Simulation summary

r²SCAN run on Ba2La2NiAs4 (space group Pm) finished: net magnetic moment = 0.02 μB/atom
r2SCAN+rVV10 run on Sb1 Ta1 Te6 V1 (space group #2) (remark: the magnetic order is undecided) finished: net magnetic moment = 0.00 μB/atom
r²SCAN run on Ca1 Mo1 Sr1 Te4 (space group #67) finished: net magnetic moment = 0.00 μB/atom
HSE06 run on Fe1 Li1 Se2 (space group #8) finished: net magnetic moment = 0.00 μB/atom
r²SCAN run on Si5 Y1 (space group #139) finished: net magnetic moment = 0.00 μB/atom
r²SCAN run on Mn1 Se2 Zn1 (space group #122) finished: net magnetic moment = 0.00 μB/atom
r²SCAN run on Hf3B (space group P-6m2) finished: net magnetic moment = 0.00 μB/atom
r²SCAN run on K4AgTeS2 (space group C2) finished: net magnetic moment = 0.00 μB/atom
r²SCAN run on Bi2 F10 Rb2 Tl1 (space group #47) finished: net magnetic moment = 0.00 μB/atom
r²SCAN run on Ag5 Hg1 Ti1 (space group #11) finished: net magnetic moment = 0.00 μB/atom
r²SCAN run on In7 K5 (space group #123) (remark: the magnetic order is undecided) finished: net magnetic moment = 0.07 μB/atom
r2SCAN+rVV10 run on Cu4 O4 S1 Te1 (space group #1) (remark: the magnetic order is undecided) finished: net magnetic moment = 0.00 μB/atom